DFT results

| compound | space group | functional | result |
|---|---|---|---|
| intermetallic Mn2Co | I4/mmm, No. 139 | DFT (r2SCAN) | calculated density 7.45 g/cm³; decomposition energy ΔEd (compound minus competing phases) -79 meV per atom; E_coh per atom 3.96 eV/atom; total density of states (TDOS) at EF 0.15 per eV per atom |
| CuFe5N4 | P-4m2 | DFT (r2SCAN) | magnetic moment per atom 0.29 μ_B/atom |